Crystal  Symmetry  Case  Theory  Remark  Magnetic moment [μB per atom]
Ba₂IrBiO₆  P1̄  -  GGA-PBEsol  -  0.20
(110)-oriented CrRh surface  P4/mmm  7.4 Å thick film  r2SCAN+rVV10  -  1.75
(100)-oriented Fe₃Pt₂Ni surface  C2/m  6.4 Å thick film  GGA-PBEsol  -  1.68
VPt₃S₂Se₆  Pm  isolated sheet, 2-layer slab  r2SCAN+D3(BJ)  -  0.08
Zr₂TaFe  P4mm  -  r²SCAN  -  0.33
(101̄1)-oriented Fe₈Al₃ surface  R3̄m  10.3 Å thick film  GGA-PBEsol  -  1.57
CoO8Cl2  R-3  -  HISS  -  0.27
(100)-oriented RhPtNi₂ surface  I4̄m2  7.3 Å thick film  TASK  -  0.86
(100)-oriented CsGdTe₄ surface  P4/nbm  6.8 Å thick film  HSE06  -  1.17
YFe₄Sn₆  I4̄2m  -  r²SCAN  -  0.84
NiCuF6  R-3  (11-20) surface, 9.7 Å film  r2SCAN+rVV10  doubtful: the run may have ended in a false, metastable or unconverged electronic or spin state  0.37
Rb₂CoF₆  Fm3̄m  -  HSE06  doubtful: the run may have ended in a false, metastable or unconverged electronic or spin state  0.11
(110)-oriented FeRh₅Ga₄ surface  P4/mmm  8.4 Å thick film  GGA-PBEsol  -  0.42
Fe₂CoPt₃  Cmmm  -  r²SCAN  -  1.58
RbGdO2  R-3m  (11-20) surface, 5.3 Å film  HSE06  -  1.75
manganese selenide  P6₃/mmc  -  HISS  not the ground state  2.50
(101̄0)-oriented GdLa₂O₃ surface  P3̄m1  6.1 Å thick film  HSE06  -  1.19
KTbS₂  R3̄m  -  HSE06  -  1.50
MgLa₃Ce₃Sn  P4̄m2  -  HSE06  -  0.44
FeCo8  I4/mmm  (100) surface, 7.4 Å film  GGA-PBEsol  -  1.77
(110)-oriented Fe₅Co₂Pt₂Ni surface  P4mm  7.6 Å thick film  HSE06  -  2.16
(112̄0)-oriented Co₃Pd₃Ni surface  R3m  3.9 Å thick film  GGA-PBEsol  -  1.08
(112̄0)-oriented PtCoGe surface  P3m1  8.1 Å thick film  LDA  -  0.37
Zr₂VS₄Te₂  Cm  isolated sheet, 1L  rVV10  -  0.15
(112̄0)-oriented MgSnCoF₆ surface  P312  10.6 Å thick film  GGA-PBEsol  -  0.33
potassium pentafluoromanganate(III)  P4/mmm  -  B3PW91  not the ground state  0.50
CaNi₂Ga₂  -  thin (100)-oriented layer, ca. 8 Å thick, outermost calcium exchanged for europium  r²SCAN  -  0.72
PuPt2Si2  P4/nmm  (100) surface, 4.2 Å film  GGA-PBEsol  not the ground state  1.10
MnFeNiGa  F-43m  (110) surface, 4.0 Å film  r²SCAN  -  1.85
(112̄0)-oriented FeCo₃Ni₂ surface  P3m1  4.9 Å thick film  GGA-PBEsol  -  1.54
(100)-oriented manganese aluminum germanide surface  Pnma  12.4 Å thick film  GGA-PBEsol  -  0.21
La₃IrO₇  Cmcm  -  GGA-PBEsol  -  0.17